Task: estimate the r2SCAN meta-GGA result for near-interfacial V_O defect with one N atom added, a-Al$_{2}$O$_{3}$ on a-InGaZnO$_{4}$ (d$_{int}$ = 1.5 Å (in a-InGaZnO$_{4}$, from interface #1)) (remark: one site in one model; a nearby site is lower; a lower state of another sort isn't counted; a lower structure may be missing; not checked against measurements).
Answer: binding energy (positive if bound) relative to a free N atom (charge +2 before and after) 2.60 eV and binding energy (positive if bound) relative to a free N atom (Fermi level at mid-gap of amorphous InGaZnO4) 2.60 eV

Task: estimate the HISS result for near-interfacial V_O defect with one N atom added, a-SiO$_{2}$ on a-InGaZnO$_{4}$ (d$_{int}$ = 0.3 Å (in a-SiO$_{2}$, from interface #1)) (remark: one site in one model; not checked against measurements).
Answer: binding energy (positive if bound) relative to a free N atom (charge 0 before and after) 5.06 eV

Q: What does HSE06 hybrid DFT give for near-interfacial V_O defect with one N atom added, a-HfO$_{2}$ on a-InGa$_{3}$Zn$_{2}$O$_{8}$ (d$_{int}$ = 2.0 Å (in a-HfO$_{2}$, from interface #1)) (remark: one site in one model; includes a wider rearrangement of the stack; a lower structure may be missing; not checked against measurements)?
A: The binding energy (positive if bound) relative to a free N atom (charge +2 before and after) is 1.25 eV, the binding energy (positive if bound) relative to a free N atom (Fermi level at the VBM of amorphous InGa3Zn2O8) is 7.69 eV, the binding energy (positive if bound) relative to a free N atom (Fermi level at mid-gap of amorphous InGa3Zn2O8) is 4.82 eV and the binding energy (positive if bound) relative to a free N atom (Fermi level at the CBM of amorphous InGa3Zn2O8) is 2.33 eV.